YCuZnP2 (space group P3m1) by r2SCAN => magnetization M 0.00 Bohr magnetons per atom
cubic lithium zinc antimonide by r2SCAN => magnetization M 0.00 Bohr magnetons per atom
Ir2ZnB2 (space group I4/mmm) by r2SCAN => magnetization M 0.00 Bohr magnetons per atom
Ca2YNbO6 (space group P21/c) by r2SCAN => magnetization M 0.00 Bohr magnetons per atom
KNaO (space group P4/nmm) by r2SCAN => magnetization M 0.00 Bohr magnetons per atom
YPdSb (space group F-43m) by HSE06+D3 => magnetization M 0.00 Bohr magnetons per atom
Tl2CdSnTe4 (space group I-42m) by r²SCAN+rVV10 => magnetization M 0.00 Bohr magnetons per atom
KZnP (space group P63/mmc) by r2SCAN => magnetization M 0.00 Bohr magnetons per atom
RbInO2 (space group R-3m) by HSE06 => magnetization M 0.00 Bohr magnetons per atom
antifluorite lithia by r2SCAN => magnetization M 0.00 Bohr magnetons per atom
Au2ZrAl (space group Fm-3m) by r2SCAN => magnetization M 0.00 Bohr magnetons per atom
A15 trichromium silicide by PBEsol => magnetization M 0.00 Bohr magnetons per atom
Sr2YSbO6 (space group Fm-3m) by r2SCAN => magnetization M 0.00 Bohr magnetons per atom
ScPtSi (space group Pnma) by r2SCAN => magnetization M 0.00 Bohr magnetons per atom
Cs2HfF6 (space group P-3m1) by r²SCAN+rVV10 => magnetization M 0.00 Bohr magnetons per atom
Th2CN (space group R-3m) by r2SCAN => magnetization M 0.00 Bohr magnetons per atom
cubic potassium fluorosilicate by r²SCAN+rVV10 => magnetization M 0.00 Bohr magnetons per atom
BeAlB (space group F-43m) by r2SCAN => magnetization M 0.00 Bohr magnetons per atom
Cs2PbF6 (space group P-3m1) by r2SCAN => magnetization M 0.00 Bohr magnetons per atom
K2TiO3 (potassium metatitanate) (space group Cmcm) by HSE06 => magnetization M 0.00 Bohr magnetons per atom
ErNiH3 (space group Pm-3m) by r2SCAN (remark: 4f moments left out) => magnetization M 0.00 Bohr magnetons per atom
LiZnP (lithium zinc phosphide) (space group P63mc) by r2SCAN => magnetization M 0.00 Bohr magnetons per atom
YNiSb (space group F-43m) by r²SCAN+rVV10 => magnetization M 0.00 Bohr magnetons per atom
KZnSb (space group P63/mmc) by r²SCAN+rVV10 => magnetization M 0.00 Bohr magnetons per atom